Simulation summary

r²SCAN predicts that cadmium metavanadate (C2/m) has an average frequency weighted by the Cd partial VDOS of 121 1/cm, an average frequency weighted by the V partial VDOS of 391 1/cm and an average frequency weighted by the O partial VDOS of 436 1/cm.
r²SCAN + spin-orbit coupling gives Cs2U2O7 (C2/m) (remark: The undoped crystal's own electrons and holes change the coefficient by 10 μV/K or more up to 10¹⁸ per cm³ at 900 K, and the second set's often at heavier doping and lower temperature too. Those values hang on the gap, and on giving electrons and holes the same relaxation time. r2SCAN usually makes a gap too narrow. HSE06 gives these bands a gap of 2.96 eV) an intrinsic charge-carrier density (ni, 900 K) of 9.7e+16 cm⁻³.